First-principles data

DFT-LDA run on MoSTe, two-dimensional crystal (remark: doubtful) finished: IP = 6.10 eV
r2SCAN meta-GGA run on SrCd₂As₂ (space group P-3m1) finished: volume = 26.0 A^3/atom
PET-OMat-S (machine-learned potential) run on HfZrTi2Si4 (space group Pm), 1 + 1 superlattice finished: polycrystalline shear modulus in the Voigt-Reuss-Hill approximation = 90.99 GPa, VRH Young's modulus = 225.8 GPa, largest normal-mode wavenumber at the simulation cell's Brillouin-zone center = 414.8 cm⁻¹, ν_VRH = 0.241, longitudinal sound velocity v_l (polycrystalline) = 6.612 km s⁻¹, polycrystalline shear wave velocity = 3.865 km s⁻¹
HSE06 hybrid DFT run on MoS₂ (moly disulfide), two-dimensional crystal, two monolayers stacked with a 180° twist, sulfur above molybdenum finished: IP = 5.85 eV